LuSc3C3 in Cc, monoclinic | r²SCAN | hole mass (harmonic mean over directions) 0.187 m_e